{"compound": "bismuth oxide (Bi2O3)", "space_group": "P2/c, No. 13", "system": "orbitals: Bi O", "method": "r2SCAN+D4", "calculated minimum vertical gap of the isolated monolayer minus its band gap [eV]": 0.07, "monolayer ionization potential [eV]": 4.89, "vacuum level difference across the freestanding monolayer [eV]": 0.00, "calculated ΔE_g (free-standing 1L − bulk) [eV]": 0.92, "net magnetic moment per unit area of a freestanding monolayer [μB per nm²]": 0}
{"compound": "bismuth telluride (Bi2Te3)", "space_group": "P-31c, No. 163", "method": "r2SCAN+D4", "calculated minimum vertical gap of the isolated monolayer minus its band gap [eV]": 0.21, "monolayer ionization potential [eV]": 5.62, "vacuum level difference across the freestanding monolayer [eV]": 0.00, "calculated ΔE_g (free-standing 1L − bulk) [eV]": 0.31, "net magnetic moment per unit area of a freestanding monolayer [μB per nm²]": 0}
{"compound": "lead bismuth oxide PbBi2O4", "space_group": "C2/m, No. 12", "method": "r2SCAN+rVV10", "calculated minimum vertical gap of the isolated monolayer minus its band gap [eV]": 0.23, "monolayer ionization potential [eV]": 3.88, "vacuum level difference across the freestanding monolayer [eV]": 0.00, "calculated ΔE_g (free-standing 1L − bulk) [eV]": 0.67, "net magnetic moment per unit area of a freestanding monolayer [μB per nm²]": 0}
{"compound": "AlSi6C6NH", "space_group": "P-3m1, No. 164", "system": "orbitals: Al C H N Si", "method": "r2SCAN+rVV10", "calculated minimum vertical gap of the isolated monolayer minus its band gap [eV]": 0.00, "monolayer ionization potential [eV]": 1.25, "vacuum level difference across the freestanding monolayer [eV]": 0.00, "calculated ΔE_g (free-standing 1L − bulk) [eV]": -0.13, "net magnetic moment per unit area of a freestanding monolayer [μB per nm²]": 0}
{"compound": "W3TeS5", "space_group": "Pm, No. 6", "method": "r2SCAN+rVV10", "calculated minimum vertical gap of the isolated monolayer minus its band gap [eV]": 0.00, "monolayer ionization potential [eV]": 5.59, "vacuum level difference across the freestanding monolayer [eV]": 0.00, "calculated ΔE_g (free-standing 1L − bulk) [eV]": 0.85, "net magnetic moment per unit area of a freestanding monolayer [μB per nm²]": 0}
{"compound": "strontium bismuth oxide SrBi2O4", "space_group": "C2/m, No. 12", "system": "orbitals: Bi O Sr", "method": "r2SCAN+rVV10", "calculated minimum vertical gap of the isolated monolayer minus its band gap [eV]": 0.13, "monolayer ionization potential [eV]": 4.89, "vacuum level difference across the freestanding monolayer [eV]": 0.00, "calculated ΔE_g (free-standing 1L − bulk) [eV]": 0.53, "net magnetic moment per unit area of a freestanding monolayer [μB per nm²]": 0}